First-principles data

formula & space group & case & method & remark & result \\
\hline
LaPd$_{4}$Zn & Cmmm, orthorhombic & -3% biaxial strain parallel to (100) & PET-OMat-S (machine-learned potential) & - & volume 18 Å3/atom \\
Ag$_{2}$Zn & Fmmm, orthorhombic & - & mTASK & - & calculated band gap 0.0 eV \\
Fr2CsCuF6 & Fm-3m & on the lattice of Fr2CsAgF6 & DFT-r2SCAN & without LO-TO splitting & highest phonon wavenumber at q = 0 (without LO–TO splitting) 462 cm-1 \\
Sr$_{2}$Cu & Pnnm, orthorhombic & at the lattice parameters of Sr$_{2}$Au & vdW-DF-C09 & without LO-TO splitting & highest phonon wavenumber at q = 0 (without LO–TO splitting) 147 cm-1 \\